Computed values

1. Al6P5As in #156, at p = 1.5 GPa: MS2 average volume per atom 20.5 A^3/atom
2. NbWMo4 in P3m1: GGA-PBEsol near-Fermi-level density of states (DOS, window half-width ≈ 0.2 eV) 0.488 states/eV per atom, isotropic shear modulus μ (Hill approximation) 123.4 GPa, VRH Young's modulus 321.4 GPa, second-order elastic constant C11 428.0 GPa, second-order elastic constant C12 180.5 GPa, second-order elastic constant C13 203.7 GPa
3. SrSnTe2 in R-3m: mBEEF E_form -1.03 eV atom⁻¹
4. Zn5CdCaSe7 in #160: HSE06 hybrid DFT calculated direct band gap 2.141 eV, hole effective mass (harmonic mean over directions) 0.492 m₀
5. Al4PAs2Sb in P-4m2: r2SCAN meta-GGA second-order elastic constant C33 110.2 GPa, second-order elastic constant C44 53.71 GPa, polycrystalline Poisson's ratio ν (Hill average) 0.258, H_V (empirical estimate) 6.416 GPa, isotropic aggregate V_P 6.024 km s⁻¹, v_t (polycrystal) 3.442 km s⁻¹
6. AgLi3Ge2O6 in #4: r2SCAN+D3(BJ) (remark: doubtful: the cell and its end members may not have kept one structure) formation energy referenced to the P212121 phases of Ag2GeO3 and Li2GeO3 11.70 meV atom⁻¹
7. Y2O3 in #60, at p = 5 GPa: MS1 calculated direct band gap 4.925 eV [lab value: Y2O3 (Ia-3) at ambient pressure: band gap = 5.7 eV]
8. InGa2NSbAs in #8: GGA-PBEsol near-Fermi-level density of states (DOS, window half-width ≈ 0.4 eV) 0.076 states/eV per atom, highest Γ-point phonon frequency of the simulation cell 583.2 cm^-1, formation energy referenced to the Imm2 phases of Ga2InNSb2 and Ga2InNAs2 15.17 meV atom⁻¹
9. SnNi3N in #221, +1.5% biaxial strain parallel to (111): optB88-vdW min. optical phonon freq. at Γ (imag. as negative) -27.77 cm^-1
10. GaIn2BP4 in Pm: HSE06 hybrid DFT average distance from In to its 4 nearest neighbors 2.522 Å
11. BeTe in Fm-3m: r2SCAN meta-GGA near-Fermi-level density of states (DOS, window half-width ≈ 0.2 eV) 0.277 states/eV per atom, average electron speed at the Fermi level 6.679 10⁵ m/s, total energy per atom referenced to the zinc-blende (B3) structure 589.8 meV atom⁻¹
12. ReB2-type RuB2 in #194: GGA-PBEsol (remark: without LO-TO splitting) maximum zone-center phonon frequency (no LO-TO splitting) 696 cm^-1
13. NbAlO4 in #13: MACE-MPA-0+D3(BJ) (machine-learned potential) average volume per atom 10.3 A^3/atom
14. Al3Li2Sr in #191: RPA@r2SCAN E_form -0.24 eV atom⁻¹
15. Mn3BiI3 in Pm: HSE06 hybrid DFT (remark: not the ground state; doubtful: it relaxed to a cell whose proportions differ from the given one's by over 8%) net spin moment 2.14 μ_B/atom
16. TlHCl in I4/mmm: MN15-L hole effective mass (harmonic mean over directions) 1.188 m₀